HSE gives Sr2HfCl8 (space group C2/m) a theoretical minimum direct band gap of 5.15 eV, a theoretical band gap in the presence of spin-orbit coupling of 5.09 eV and a theoretical minimum vertical band gap in the presence of SOC of 5.12 eV.

r²SCAN gives Na2Ga2SeS2 (space group C2/m) a shortest Ga–S bond length of 2.33 Å, a shortest Ga–Se bond length of 2.47 Å, a shortest Na–S bond length of 2.86 Å and a shortest Na–Se bond length of 2.94 Å.

r2SCAN shifted to the HSE06 gap gives CaLa2ZrO6 (space group R-3) a zero-frequency electronic refractive index of 1.99, a high-frequency dielectric constant of 3.98, a refractive index at a wavelength of 589 nm of 2.03, a long-wavelength birefringence of 0.053, an optical birefringence at 589 nm of 0.056 and an Abbe number Vd of 40.

r²SCAN predicts that Ag2AuIn (space group I-4m2) has a DOS(EF) of 0.27 per eV per atom.

r²SCAN predicts that Ag5Ga (space group C2/m) has a compression modulus of 100 GPa.

r2SCAN+rVV10 gives C5H7N9 (space group Pc) an electron effective mass for density of states calculations of 5.3 m_e, a Nc at 300 K of 3e+20 per cm³, an energy distance from the lowest conduction band to the next of 0.11 eV, a mh of 11 m_e, a hole density-of-states effective mass of 13 m_e and an effective density of states at the valence band edge at 300 K of 1.2e+21 per cm³.

r²SCAN predicts that Zr2Ru5InB2 (space group P4/mbm) has an imaginary part of the interband dielectric function at 0.5 eV of 51, an imaginary part of the interband dielectric function at 0.75 eV of 27, an imaginary part of the interband dielectric function at 1 eV of 24, an imaginary part of the interband dielectric function at 1.25 eV of 25, an imaginary part of the interband dielectric function at 1.5 eV of 18 and an imaginary part of the interband dielectric function at 2 eV of 20.

r2SCAN+rVV10 gives LaBiS3 (space group P2_1/m) a conduction-band effective mass of 1.10 m_e.

r2SCAN+rVV10 predicts that Cs2IrBr6 (space group Fm-3m) has a theoretical energy gap for the semiconducting spin direction of 1.85 eV.

r²SCAN gives Cu5ZnGe (space group Cmmm) an absolute value of eQV_zz/h at the germanium nucleus of 31.8 MHz and a highest-frequency Ge NQR line of 5.22 MHz.

r²SCAN predicts that Ag3InBr2F6 (space group C2/m) has a total magnetic moment per atom of 0.0 Bohr magnetons per atom.

r²SCAN predicts that BaCuN (space group C2/c) has a R(450 nm) of 24 %, a R(550 nm) of 29 %, a R(633 nm) of 30 % and a R(650 nm) of 30 %.

r²SCAN predicts that Mg3Rh2Cu3 (space group Pmmm) has a per-atom electron population of the occupied Rh(4d) states of 8.9, a band center ε_4d − EF of occupied Rh states of -2.30 eV, a per-atom electron population of the occupied Cu(3d) states of 9.8 and a band center ε_3d − EF of occupied Cu states of -3.03 eV.

r2SCAN+U+rVV10 gives MnAu2I4 (space group I-42m) a total magnetic moment per atom of 0.0 Bohr magnetons per atom.

r2SCAN shifted to the HSE06 gap gives Li3Bi2ScS6 (space group C2/m) a refractive index n for 589 nm light polarised normal to (001) of 2.90, a b-axis refractive index at 589 nm of 3.23 and an a-axis refractive index at 589 nm of 3.23.

r²SCAN predicts that Sc4PdZnAl2 (space group R-3m) has a real part of the relative permittivity at 633 nm of 0.41 and an Im(ε) at 633 nm of 17.

r²SCAN predicts that ScAgAlSn (space group Pmmm) has a stiffness coefficient c11 of 148 GPa, a stiffness coefficient c12 of 61.1 GPa, a stiffness coefficient c13 of 51.4 GPa, a stiffness coefficient c22 of 143 GPa, a stiffness coefficient c23 of 62.8 GPa and a stiffness coefficient c33 of 134 GPa.

r2SCAN+U gives CaFe4O6 (space group Cmcm) a ΔE to next VB (same spin) of 0.00 eV.

r²SCAN gives La4Ni2C5 (space group Pmm2) a stiffness coefficient c11 of 176 GPa, a stiffness coefficient c12 of 78.2 GPa, a stiffness coefficient c13 of 71.6 GPa, a stiffness coefficient c22 of 152 GPa, a stiffness coefficient c23 of 53.7 GPa and a stiffness coefficient c33 of 214 GPa.

r2SCAN+rVV10 gives Ba3Ge2Bi3 (space group C2/m) an unscreened Drude plasma frequency ħω_p of 2.84 eV, a smallest principal value of unscreened ħω_p of 2.56 eV, a lowest plasmon excitation energy of 11.20 eV, a solar absorptivity of the opaque material of 52 %, a VLT (10 nm film) of 35 % and a hyperbolic bandwidth of 0.00 eV.

r²SCAN gives ordered Ta0.0625Nb0.9375 (space group Cmmm) an enthalpy of formation of 0.0 eV/atom.

r²SCAN predicts that V3Al2C (space group P4_132) has an imaginary part of the interband dielectric function at 0.5 eV of 47, an imaginary part of the interband dielectric function at 0.75 eV of 38, an imaginary part of the interband dielectric function at 1 eV of 43, an imaginary part of the interband dielectric function at 1.25 eV of 37, an imaginary part of the interband dielectric function at 1.5 eV of 28 and an imaginary part of the interband dielectric function at 2 eV of 19.

r2SCAN+U predicts that SrAmHfTiO6 (space group F-43m) has a Sr 4d PDOS at EF (states/eV/Sr atom) of 0.001, an Am 6d PDOS at EF (states/eV/Am atom) of 0.006, an Am 5f PDOS at EF (states/eV/Am atom) of 0.57, a Hf 5d PDOS at EF (states/eV/Hf atom) of 0.007, a Ti 3d PDOS at EF (states/eV/Ti atom) of 0.023 and an O 2p PDOS at EF (states/eV/O atom) of 0.007.

r²SCAN gives BaCa5 (space group Cm) an enthalpy of formation of 0.0 eV/atom.

r²SCAN gives the 193Ir Mössbauer spectrum of BaIr2GeP (space group I4mm) a δIS (Ir, rel. to Ir metal) of -0.47 mm/s.

r2SCAN+U predicts that SrMnF5 (space group C2/c) has an average Sr Bader charge of 1.76 e, an average Mn Bader charge of 2.03 e and an average F Bader charge of -0.76 e.

r²SCAN gives Ta5Mn4Ni (space group P4/mmm) an enthalpy of formation of -0.1 eV/atom.

r²SCAN predicts that Sr3(PO4)2 (space group Cmce) has a hole effective mass along c of 9.5 m_e and an effective hole mass parallel to b of 26 m_e.

r2SCAN+rVV10 predicts that the 119Sn Mössbauer spectrum of RbBiSn2Cl8 (space group P-1) has an isomer shift at Sn nuclei (CaSnO3 or SnO2 standard) of 3.88 mm/s, a quadrupole splitting ΔEQ of Sn of 1.22 mm/s, a main component Vzz of the EFG tensor at Sn of -14.7 ×10²¹ V/m² and an EFG asymmetry parameter η at the Sn site of 0.16.

r2SCAN+rVV10 predicts that CH3O4PZn (space group R-3) has a per-atom electron population of the occupied Zn(3d) states of 10, a DOS-weighted average of E − E_VBM over occupied Zn 3d states of -3.81 eV, a per-atom electron population of the occupied H(1s) states of 0.6, a DOS-weighted average of E − E_VBM over occupied H 1s states of -5.71 eV, a per-atom electron population of the occupied C(2p) states of 3.0 and a DOS-weighted average of E − E_VBM over occupied C 2p states of -4.74 eV.

r²SCAN gives Sc2RhPtAl4 (space group Amm2) a real part of the relative permittivity at 633 nm of -2.9 and an Im(ε) at 633 nm of 17.

r2SCAN+U predicts that VO2 (space group P1) has an average V Bader charge of 2.21 e and an average O Bader charge of -1.11 e.